Task: estimate the MS1 result for a V_{La}⁰ center (site 1 of 2) in hexagonal LaPtAs (space group P63/mmc) (36-atom supercell).
Answer: density of states within about 0.4 eV of the Fermi energy 0.355 states/eV per atom

Task: estimate the HSE result for Sc2Cu4AlGa5 (space group Cmmm).
Answer: density of states within about 0.4 eV of the Fermi energy 0.244 states/eV per atom and frequency of the highest optical mode at Γ in the computed cell 419.3 cm⁻¹

Task: estimate the GGA-PBEsol result for Fe3AlN4 (space group R3m).
Answer: density of states within about 0.4 eV of the Fermi energy 0.593 states/eV per atom and spin polarisation near the Fermi level -4.62 %

Q: What does GGA-PBEsol give for a Te_{Se}⁰ center in monoclinic Sc6PTe3Se2 (space group C2/m) (36-atom supercell)?
A: The density of states within about 0.4 eV of the Fermi energy is 0.465 states/eV per atom.

Q: What does GGA-PBEsol give for an Y_{Sc} center in tetragonal LaScP (space group I4/mmm) (1/10 substitution)?
A: The density of states within about 0.4 eV of the Fermi energy is 1.205 states/eV per atom.

Task: estimate the GGA-PBEsol result for a Pb_{W} center in hexagonal WAl5 (space group P6322) (1/8 substitution).
Answer: density of states within about 0.4 eV of the Fermi energy 0.307 states/eV per atom

Q: What does TM give for a V_{Mg}⁰ center in tetragonal MgYPd5P2 (space group P4/mmm) (36-atom supercell)?
A: The density of states within about 0.4 eV of the Fermi energy is 0.275 states/eV per atom.

Task: estimate the HSE result for a V_{Ba}⁰ center in rhombohedral Ba2Pd6GeAs (space group R-3m) (30-atom supercell).
Answer: density of states within about 0.4 eV of the Fermi energy 0.262 states/eV per atom

Task: estimate the r²SCAN result for Mg substituting for In (site 2 of 2) in In3Te4 (space group R-3m) (1 in 12) (remark: doubtful).
Answer: density of states within about 0.4 eV of the Fermi energy 0.203 states/eV per atom

Task: estimate the r²SCAN result for a V_{Al}⁰ center (next to 6 Al, 2 Cu, 3 Mo and 1 W) in orthorhombic ordered W0.5Mo1.5CuAl5 (space group Cmmm) (32-atom supercell).
Answer: density of states within about 0.4 eV of the Fermi energy 0.427 states/eV per atom

Task: estimate the HISS result for orthorhombic BaAg2Zn2 (space group Fmmm).
Answer: density of states within about 0.4 eV of the Fermi energy 0.399 states/eV per atom

Q: What does r²SCAN+SOC give for tetragonal VHg2Ga (space group P4/mmm)?
A: The density of states within about 0.4 eV of the Fermi energy is 0.589 states/eV per atom.

Q: What does r²SCAN+SOC give for a neutral Al-on-Mg antisite in MgGa2Al2 (space group I4/mmm) (45-atom cell) (remark: doubtful)?
A: The density of states within about 0.4 eV of the Fermi energy is 0.260 states/eV per atom.

Q: What does GGA-PBEsol give for tetragonal V2Ir3Zn (space group P4/mmm)?
A: The density of states within about 0.4 eV of the Fermi energy is 0.840 states/eV per atom.

Q: What does optPBE-vdW give for Mg3Al (space group Fmmm)?
A: The density of states within about 0.4 eV of the Fermi energy is 0.411 states/eV per atom.

Task: estimate the r²SCAN+D3(BJ) result for orthorhombic Cu3SbS4 (space group Pmn21).
Answer: density of states within about 0.4 eV of the Fermi energy 0.207 states/eV per atom

Task: estimate the LDA result for tetragonal ZrVAg (space group P4/nmm).
Answer: density of states within about 0.4 eV of the Fermi energy 0.919 states/eV per atom

Task: estimate the r²SCAN+rVV10 result for a V_{Co}⁰ center in orthorhombic ZrCoZn4 (space group Pmma) (24-atom supercell).
Answer: density of states within about 0.4 eV of the Fermi energy 0.499 states/eV per atom

Q: What does rMS-RPBEl give for an Al_{As} center in hexagonal Ta4C2SbAs (space group P-6m2) (1/4 substitution)?
A: The density of states within about 0.4 eV of the Fermi energy is 0.398 states/eV per atom.

Q: What does GGA-PBEsol give for Zr2Mo2C3 (space group P-1)?
A: The density of states within about 0.4 eV of the Fermi energy is 0.446 states/eV per atom.

Task: estimate the r²SCAN+SOC result for Ca substituting for Y in YRuCu (space group C2/m) (1 in 12).
Answer: density of states within about 0.4 eV of the Fermi energy 0.600 states/eV per atom

Q: What does HSE give for Si substituting for Al (site 1 of 5) in NiAg4Al5 (space group Pm) (1 in 20)?
A: The density of states within about 0.4 eV of the Fermi energy is 0.220 states/eV per atom.

Task: estimate the GGA-PBEsol result for a Cu_{Ta}⁰ center (next to 8 Al and 4 Cu) in tetragonal Ta2CuAl5 (space group P4/mmm) (32-atom supercell).
Answer: density of states within about 0.4 eV of the Fermi energy 0.410 states/eV per atom

Task: estimate the LDA result for a neutral Al-on-Si antisite in NaAlSi (space group P4/nmm) (24-atom cell) (remark: doubtful).
Answer: density of states within about 0.4 eV of the Fermi energy 0.188 states/eV per atom